DFT results

Y2PtAu3Al4 (P-4m2)
functional: r²SCAN
ε$_1$ at 633 nm: -6.3
Im(ε) at 633 nm: 12

LaAgAl5 (P4/mmm)
functional: r²SCAN
ε$_1$ at 633 nm: 0.18
Im(ε) at 633 nm: 30

MgIr2Zn3Si2 (P3m1)
functional: r²SCAN
ε$_1$ at 633 nm: 4.7
Im(ε) at 633 nm: 11

InPd$_3$Ca$_3$ (Cmcm)
functional: r²SCAN
ε$_1$ at 633 nm: -7.0
Im(ε) at 633 nm: 7.2

Zn$_5$Au$_2$Pd$_2$ (P$\bar{1}$)
functional: r²SCAN
ε$_1$ at 633 nm: -14
Im(ε) at 633 nm: 12

AuTa$_2$C (P6$_3$/mmc)
functional: r²SCAN
ε$_1$ at 633 nm: -0.06
Im(ε) at 633 nm: 21

In$_3$Pt$_2$Ti$_2$Y (Amm2)
functional: r²SCAN
ε$_1$ at 633 nm: 0.41
Im(ε) at 633 nm: 26

Pd$_7$LaP$_2$ (I4/mmm)
functional: r²SCAN
ε$_1$ at 633 nm: 6.9
Im(ε) at 633 nm: 17

Zr$_6$HfMg (P4/mmm)
functional: r²SCAN
ε$_1$ at 633 nm: -9.5
Im(ε) at 633 nm: 25

CaYNi2Ge4 (Amm2)
functional: r²SCAN
ε$_1$ at 633 nm: 3.0
Im(ε) at 633 nm: 13

Bi$_5$Y$_4$Ca (Immm)
functional: r²SCAN+rVV10
ε$_1$ at 633 nm: 5.1
Im(ε) at 633 nm: 8.8

Zn$_2$ScBa (P4/mmm)
functional: r²SCAN
ε$_1$ at 633 nm: -2.6
Im(ε) at 633 nm: 17

MgIn5S8 (F-43m)
functional: r²SCAN
ε$_1$ at 633 nm: 4.7
Im(ε) at 633 nm: 0.11

Cu7Si (Fm-3m)
functional: r²SCAN
ε$_1$ at 633 nm: -12
Im(ε) at 633 nm: 12

ZnZrSb$_2$ (Amm2)
functional: r²SCAN
ε$_1$ at 633 nm: 6.7
Im(ε) at 633 nm: 20

NbCoTe$_2$ (P2$_1$/c)
functional: r²SCAN+rVV10
ε$_1$ at 633 nm: 8.7
Im(ε) at 633 nm: 14